Simulation summary

At the DFT-HSE06 level, a C dangling bond (backed by three Si, a C adatom over a second-layer C) with added H near the interface of nitrided SiO2 on the polar faces of 4H-SiC (interface 1, 4H-SiC(0001) (Si face) against nitrided a-SiO2, site 0.4 Å into the SiO2) (remark: one site in one model; a lower structure may be missing; a nearby site is lower; a lower state of another sort isn't counted; this method missed its lab check) shows a binding energy (positive if bound) relative to interstitial H 4.9 Å into the 4H-SiC (Fermi level at the VBM of 4H-SiC) of 0.73 eV.